* Mg3CdTe4 in P-43m, Hf on Cd's site, an ordered alloy: r2SCAN+rVV10 hafnium Bader net charge at a total defect charge of +2 1.87 e, hafnium Bader net charge at a total defect charge of +1 1.60 e, hafnium Bader net charge at a total defect charge of 0 1.28 e
* HfF$_4$(100) surface with one added formula unit of HfF$_4$, added Hf atom (originally bonded to 6 F) carrying 2 OCH3 (the surface has 2 F fewer), surface unit cell of 1.52 nm²: r2SCAN+rVV10 Bader atomic charge of Hf 2.82 e, total net charge on the ligands (Bader) -1.18 e, displacement of the Hf atom toward the vacuum -0.41 Å, minimum bond length of the Hf atom to the surface 2.00 Å, number of remaining Hf–surface bonds 4
* non-crystalline HfF$_4$, top Hf atom (originally bonded to 6 F) carrying 3 Me2amd (the surface has 3 F fewer; Me2amd = N,N'-dimethylacetamidinate), surface unit cell of 1.39 nm²: r2SCAN+rVV10 (remark: a state may be metastable; one site of one small amorphous model) Bader atomic charge of Hf 2.65 e, total net charge on the ligands (Bader) -1.61 e, displacement of the Hf atom toward the vacuum 2.10 Å, minimum bond length of the Hf atom to the surface 2.16 Å, number of remaining Hf–surface bonds 2
* fluorinated m-HfO$_2$(-111), F areal density 18.3 × 10¹⁴ cm⁻², top Hf atom (originally bonded to 6 F; already out on the surface, 6.3 Å from its lattice site) carrying 4 acac (the surface has 4 F fewer), for a reconstructed variant of the surface, lateral cell area 1.31 nm²: r2SCAN+rVV10 (remark: a state may be metastable; crowded by its periodic images; the surface has many rebuilt forms, and lower ones may exist; the surface is metastable, as it has a lower form) Bader atomic charge of Hf 2.85 e, total net charge on the ligands (Bader) -2.53 e, displacement of the Hf atom toward the vacuum 0.02 Å, minimum bond length of the Hf atom to the surface 2.14 Å, number of remaining Hf–surface bonds 2